crystal & symmetry & system & theory & remark & result \\
\hline
V2W3CN4 & P3m1 & - & DFT (PBEsol) & - & N(E) within ~0.4 eV of EF 0.376 states/eV per atom \\
triclinic SnCdPAs & P1 & Bi_P, site fraction 1/10 & DFT (r2SCAN) & - & substitutional energy 0.79 eV \\
rhombohedral LaNa3Cl6(11-20) & R-3 & 14.0 Å thick film & HLE17 & - & VBM depth below vacuum 8.34 eV \\
cubic Cu2PdPt & Fm-3m & - & DFT (PBEsol) & - & formation energy per atom -0.10 eV/atom \\
monoclinic LuHOSe(010) & P21/m & 3.9 Å thick film & AM05 & doubtful: it includes the strain energy of another functional's geometry & surface energy 0.57 J m⁻² \\
tetragonal AgMg2GeTe4 & I-42m & neutral Vac_Ge, 32 atoms per supercell & DFT (PBEsol) & - & N(E) within ~0.4 eV of EF 0.241 states/eV per atom \\
monoclinic AgCa5 & C2/m & neutral Ag_i, 36-atom supercell, Ag-rich conditions & optPBE-vdW & doubtful: it includes the strain energy of another functional's geometry & formation energy -0.56 eV \\
delafossite silver indium oxide & - & Re_In, site fraction 1/7 & r2SCAN+D3(BJ) & - & substitutional energy 2.06 eV \\